Task: estimate the one-shot HSE06 on r2SCAN+rVV10 orbitals and geometries result for a free-standing (100) film of 12 cation layers cut from rock salt (Fm-3m) AlN (bare) (remark: not checked against measurements; the k-mesh can miss a band edge).
Answer: mean electron affinity χ of the two faces, referenced to the bulk conduction band minimum -0.58 eV

Task: estimate the a collision-limit estimate on CCSD(T)//PBE0-D3(BJ) with Lindemann falloff result for the gas-phase reaction Al(CH3CH(CH2)CH3)2Cl → Al(CH3CH(CH2)CH3)(CH3CHCH2)Cl + CH3 (remark: not checked against measurements).
Answer: log10 of the upper limit to the rate constant in s⁻¹ at 300 °C in 100 Pa of N<sub>2</sub> -10.4

Task: estimate the RPBE//r2SCAN+rVV10 result for the reaction Si3H8(g) → Si3H7* + H* (dissociative adsorption) at two bonded surface atoms (bare Si and bare Si) on otherwise H-covered Si(110) (1.25 nm² cell) (remark: not checked against measurements).
Answer: E<sub>ads</sub> before reaction (negative = bound) 0.24 eV and relative energy of the product (non-interacting reactants taken as zero) -1.47 eV

Task: estimate the ωB97M-V//ωB97X-D3(BJ) result for the gas-phase dissociation GaCl2(NHtBu)⁻ → GaCl(NHtBu) + Cl⁻ (remark: not checked against measurements).
Answer: dissociation energy (T = 0 K) 1.93 eV

Task: estimate the ωB97M-V/SMD//B3LYP-D4 with no outer waters result for NH<sub>3</sub> binding to [VO(H<sub>2</sub>O)<sub>5</sub>]²⁺ in water (giving [VO(NH<sub>3</sub>)(H<sub>2</sub>O)<sub>4</sub>]²⁺ + H<sub>2</sub>O) (remark: this method missed its lab check; the method's mean absolute error on like measurements is 8.1 log units).
Answer: log K for binding at 25 °C 6.5 and standard reaction Gibbs energy at 25 °C -37.0 kJ/mol

Task: estimate the HISS result for an O vacancy in amorphous In-Zn oxide (In:Zn = 1:2) (156-atom sample no. 4) (remark: a learned potential made the glass; not checked against measurements).
Answer: macroscopic migration barrier, highest saddle on the easiest long-range path minus deepest-site energy, q = +2 1.13 eV

Task: estimate the CCSD(T)//ωB97X-D3(BJ) result for electron-impact dissociative attachment of SiCl<sub>2</sub>I<sub>2</sub> gas forming SiCl<sub>2</sub>I and I⁻ (remark: not checked against measurements).
Answer: 0 K thermochemical threshold energy 0.01 eV

Q: What does ωB97M-V/SMD//B3LYP-D4 with 12 explicit outer waters give for aqueous C5H6N⁺ (singlet; ligand, in any protonation state: pyridine)?
A: The average net IAO charge on all outer waters combined is 0.10 e.

Task: estimate the r²SCAN result for Al2Ti (Cmmm) (r2SCAN structure, axes a < c < b).
Answer: areal ballistic conductance for transport normal to the (001) plane 0.329 ×10¹⁵ S/m², areal ballistic conductance for transport normal to the (100) plane 0.473 ×10¹⁵ S/m², areal ballistic conductance for transport normal to the (010) plane 0.401 ×10¹⁵ S/m², areal ballistic conductance for transport normal to the (110) plane 0.460 ×10¹⁵ S/m², areal ballistic conductance for transport normal to the (101) plane 0.423 ×10¹⁵ S/m² and areal ballistic conductance for transport normal to the (011) plane 0.337 ×10¹⁵ S/m²

Task: estimate the transition-state theory on HSE06-D3(BJ)//r2SCAN+rVV10 result for the reaction C3H9OSi* + H* → C3H10OSi at a full inhibitor layer of (dimethylamino)trimethylsilane (bound by SiMe3(NMe2) + H* → SiC3H9* + C2H7N; 2.8 per nm²) on Cu2O(100) with 5.6 bridging OH per nm² (a model of copper's native oxide) (1.43 nm² cell) (remark: r2SCAN+rVV10 missed its lab check on layers' densities and losses; with estimated vibrations).
Answer: E<sub>a</sub> for desorption of the gaseous product (Arrhenius, 250 °C) 1.46 eV and decadic logarithm of the rate constant for release of the gaseous product from the surface in s⁻¹ at 250 °C 4.1

Task: estimate the HSE06 on r2SCAN geometries result for an O atom (bonded to 1 In, 1 Ga and 2 Zn at 1.96 to 2.13 Å) in amorphous 1:2:1 indium-gallium-zinc oxide (defect-free, melt-quenched sample 2) (remark: such values missed their lab check; a learned potential made the glass).
Answer: ¹⁷O NMR quadrupolar coupling parameter C_Q 2.14 MHz

Q: What does rev-vdW-DF2 give for BHBr2 adsorbed on Mo(111) (remark: this method missed its lab check on binding energies)?
A: The adsorption Gibbs free energy ΔG<sub>ads</sub>(T, p) at T = 200 °C and p = 10 Pa, harmonic approximation is -1.64 eV, the adsorption Gibbs free energy ΔG<sub>ads</sub>(T, p) at T = 300 °C and p = 10 Pa, harmonic approximation is -1.38 eV and the adsorption Gibbs free energy ΔG<sub>ads</sub>(T, p) at T = 400 °C and p = 10 Pa, harmonic approximation is -1.13 eV.

Q: What does LC-ωPBE-D3(BJ)/SMD//B3LYP-D4 give for H<sub>2</sub>O<sub>2</sub>-mediated cleavage of the Hf–N bond in aqueous solution (O–O bond preserved, oxidised hafnium nitride surface modelled as a Hf(OH)<sub>3</sub>-NHHf(OH)<sub>3</sub> cluster) (3 extra explicit H2O, [etchant] = 1 M, incoming ligand coordinates to the metal first) (remark: this method missed its lab check; no saddle was found, so a constrained structure stands in for it; includes the metal's uptake of water; the metal may hold too few waters; forms with a further bridge, which can be much lower, were left out)?
A: The ΔG(separated reactants → Hf-N cleavage TS3) at 25 °C is -106.8 kJ/mol.

Task: estimate the r²SCAN result for a free-standing (100) nanofilm (thickness 1.04 nm) of cubic RuAl (Pm-3m, No. 221) (7-atomic-layer slab with two Al-terminated surfaces).
Answer: geometry-optimised interlayer separation (layers 1 and 2 from the top) 1.226 Å, geometry-optimised interlayer separation (layers 2 and 3 from the top) 1.565 Å and geometry-optimised interlayer separation (layers 3 and 4 from the top) 1.475 Å

Task: estimate the r2SCAN+rVV10 result for the etch step (*N)2SiF2 + HCOOH(g) → (*N)SiF2(OCHO) + *NH (HCOOH breaking the Si-N back bond; once the site has reacted with 1 HF; the site also has a dative bond to *NH2) on (0001) surface of β-Si<sub>3</sub>N<sub>4</sub> terminated by NH<sub>2</sub> (6.0 nm⁻²) and NH (6.0 nm⁻²) (1.50 nm² surface cell).
Answer: pre-reaction highest occupied energy level of the slab with respect to vacuum -4.59 eV, vacuum-referenced lowest unoccupied eigenvalue of the slab prior to the step -0.72 eV and Δμ<sub>z</sub> per cell (TS − initial surface, z pointing out of the surface) -0.11 e Å

Task: estimate the LC-ωPBE-D3(BJ)/SMD//B3LYP-D4 result for Si(OSiH<sub>3</sub>)(OH)<sub>2</sub>-OSiH<sub>3</sub> + NH<sub>2</sub>OH(aq) (Si–O cleavage, attack via the etchant's O, SiO<sub>2</sub> cluster model) (3 additional explicit water molecules, 1 M etchant, associative mechanism) (remark: this method missed its lab check).
Answer: Gibbs free energy barrier at 25 °C (largest rise from the reactants or any preceding minimum) 90.4 kJ/mol and log10 k (Eyring, per bond, k in s⁻¹, 25 °C, 1 M etchant) -3.0

Task: estimate the r2SCAN+rVV10 result for a t-HfO<sub>2</sub> (112) slab in vacuum (P42/nmc, 8 cation layers) (Miller indices referred to a 3.6 × 3.6 × 5.2 Å cell, under +1.5% biaxial strain, clean surfaces) (remark: not checked against measurements; it may have no barrier to the lower form; only metastable; the k-mesh can miss a band edge).
Answer: ionisation energy I measured to the upper of the slab's two vacuum levels 6.37 eV, IP (surface with the lower vacuum level) 5.57 eV, electron affinity (EA) at the higher-vacuum-level face 2.44 eV, electron affinity (EA) on the lower-vacuum-level side 1.64 eV and computed band gap E<sub>g</sub> (counting any surface states) 3.9 eV

Task: estimate the transition-state theory on HSE06-D3(BJ)//r2SCAN+rVV10 result for the reaction O-H* + Hf(NMe2)4 → O-Hf(NMe2)3* + HNMe2 (Hf(NMe2)4 = tetrakis(dimethylamido)hafnium) at a full inhibitor layer of 1,2,4-triazole (bound by triazole + OH* → C2H2N3* + H2O; 3.4 per nm²), less one molecule per cell, on a-SiO<sub>2</sub> with a surface OH coverage of 4.1 per nm² (lateral cell area 1.45 nm², under 10 Pa of gas) (remark: not checked against measurements; from a constrained structure, not a true saddle; one patch of a glass that a learned potential made; the slab has a lower form; with estimated vibrations).
Answer: log10 of the net rate per site in s⁻¹ at 150 °C, ignoring competing reactions 4.1, log10 of the net rate per site in s⁻¹ at 250 °C, ignoring competing reactions 4.1 and log10 of the net rate per site in s⁻¹ at 350 °C, ignoring competing reactions 3.9

Task: estimate the ωB97M-V//r2SCAN+rVV10 result for the reaction Hf(CF3COO)3* + F* → Hf vacancy + HfF(CF3COO)3(g) at a top Hf atom (originally bonded to 6 F) on HfF4(100) (1.52 nm² cell) (remark: not checked against measurements).
Answer: desorption energy (E<sub>des</sub>) of the etch product 5.43 eV

Task: estimate the r2SCAN-D4/SMD//B3LYP-D4 result for the aqueous cleavage of the Ge-O bond of Ge(OH)3-OSiH3 (a cluster model of SiGe's oxide) by HO2⁻ (keeping its O-O bond) (3 additional explicit water molecules, 1 M etchant, associative mechanism) (remark: this method missed its lab check).
Answer: complexation free energy at 25 °C (reactant complex minus separated reactants) -14.8 kJ/mol, ΔG<sub>TS1</sub> relative to the sum of the isolated reactants (Ge–O bond making, T = 25 °C) 4.4 kJ/mol, free energy ΔG of the reaction intermediate referenced to infinitely separated reactants (adduct, 25 °C) -29.7 kJ/mol, ΔG‡(TS2) with respect to the separated reactants for Ge–O bond scission at 25 °C 11.2 kJ/mol and relative Gibbs energy of the post-reaction complex (25 °C, separated reactants as zero) -15.4 kJ/mol

Task: estimate the r²SCAN result for H_i in low-density a-InGaZnO<sub>4</sub> (ρ = 4.75 g/cm³) (-1 charge state, H–Ga and H–Zn bond lengths 1.68 and 1.83 Å, shortest H···O distance 2.55 Å) (remark: a learned potential made the glass; this method's wavenumbers just missed their lab check).
Answer: highest harmonic wavenumber of H 1478 cm-1 and net atomic charge of H from Bader analysis -0.45 e

Task: estimate the RPBE//rev-vdW-DF2 result for the Langmuir–Hinshelwood step RhCl(PF3)2* + Al(CH3)2* → Al(CH3)2Cl* + Rh(PF3)2* on Rh(211) (remark: a bond is so stretched that an adsorbate may be little more than its pieces; the barrier may be far too high, as the path may not begin at the reactant's lowest pose; only an estimate, as no saddle converged).
Answer: barrier height from the separately adsorbed reactants 0.72 eV

Task: estimate the r²SCAN result for As on Ga's site at the Ga core of the Frank partial of vacancy type in GaAs (F-43m) (Burgers vector 1/3⟨111⟩, line along ⟨110⟩, fault plane (111), lowest core structure found, one defect per 16.0 Å of line) (remark: not checked against measurements).
Answer: ε(0/-2) − E<sub>VBM</sub>,bulk at the core 0.54 eV, charge transition level ε(+2/+1) in the bulk, relative to the VBM 0.22 eV and charge transition level ε(+1/0) in the bulk, relative to the VBM 0.61 eV

Q: What does r2SCAN+rVV10//rev-vdW-DF2 give for the reaction C2H5* → CH3* + CH2* on Al-terminated Al3Ta(110) (remark: not checked against measurements)?
A: The reaction energy E<sub>rxn</sub>, non-interacting separate adsorbates is 0.21 eV.

Q: What does r2SCAN + SOC + Boltzmann transport with a constant mean free path give for gamma-MgAgSb (r2SCAN lattice parameters and atomic positions) (remark: not checked against measurements; without dispersion, so weakly bound layers or chains may lie too far apart)?
A: The three-axis-averaged transverse orbital Δρ/ρ(0) at Bℓ = 100 T nm (ℓ the mean free path) is 1.7 %, the three-axis-averaged transverse orbital Δρ/ρ(0) at Bℓ = 1000 T nm (ℓ the mean free path) is 73 %, the orbital contribution to the longitudinal magnetoresistance at Bλ = 100 T nm, averaged over x, y and z is 0.72 % and the orbital contribution to the longitudinal magnetoresistance at Bλ = 1000 T nm, averaged over x, y and z is 13 %.

Q: What does RPBE give for Al diffusion along the coincidence interface of Cu(111) with C-terminated 3C-SiC(-1-1-1) (commensurate 13:9 interface supercell, rotated 13.9°, SiC strained -1.4%/-1.4%) (remark: the same calculation in r2SCAN missed its lab check; an idealized interface)?
A: The segregation energy from the energetically most favorable site in bulk copper (negative if exothermic) is -0.27 eV.

Task: estimate the rev-vdW-DF2 result for outward diffusion of H at the Ni-terminated δ-Ni2Si(100) surface (axes b < a < c, 1.9 H atoms/nm², from its most stable site 2.15 to 4.3 Å deep to that up to 2.15 Å deep) (remark: not checked against measurements).
Answer: effective barrier for the overall process, ZPE not included 0.27 eV, shift in activation energy due to zero-point vibrations 0.03 eV and frequency factor at 300 °C 6.3e+12 s⁻¹

Task: estimate the CCSD(T)//ωB97X-D3(BJ) result for the gas-phase dissociation BiH2 → BiH + H (remark: not checked against measurements).
Answer: bond dissociation energy (BDE) at 0 K 2.08 eV

Task: estimate the PBEsol result for cubic NbRh<sub>3</sub> (Pm-3m, No. 221) (r2SCAN lattice parameters and atomic positions).
Answer: v<sub>F</sub> (Fermi-surface average) 6.08 ×10⁵ m/s

Task: estimate the r²SCAN result for cubic Ta (Im-3m, No. 229) (fully relaxed (112)[-1-11] shear deformation) (remark: past the first instability in r2SCAN).
Answer: true stress in shear at 17.5% strain 6.15 GPa, true stress in shear at 19.1% strain 6.19 GPa, true stress in shear at 21% strain 6.13 GPa and true stress in shear at 24.5% strain 5.52 GPa

Task: estimate the r²SCAN result for ZnO (P63mc) with Ge on 1.39% of the Zn sites (5.9×10²⁰ cm⁻³) (periodic array of neutral dopants, at the undoped r2SCAN lattice, no spin-orbit coupling) (remark: not checked against measurements).
Answer: energy shift upon doping of the lowest component of the split valence band maximum -0.296 eV, spectral weight (SW) of the lowest of the levels split from the top of the valence band 16 %, doping shift ΔE<sub>v</sub> of the second-lowest-energy component of the split VB edge 0.042 eV and spectral weight in the next-to-lowest level arising from valence band edge splitting 77 %

Q: What does LC-ωPBE-D3(BJ)/SMD//B3LYP-D4 give for the water-induced splitting of the Si–N linkage of Si(NH<sub>2</sub>)<sub>2</sub>F-NHSiH<sub>3</sub> (a molecular model of silicon nitride) in aqueous media (in neat water with 2 additional explicit waters, associative route) (remark: this method missed its lab check; the change with temperature is unreliable; ωB97M-V's Si-N barriers are far below those from measured etch rates)?
A: The common logarithm of the transition-state theory (TST) rate per bond per second in pure water at 80 °C is 1.9 and the common logarithm of the transition-state theory (TST) rate per bond per second in pure water at 160 °C is 2.0.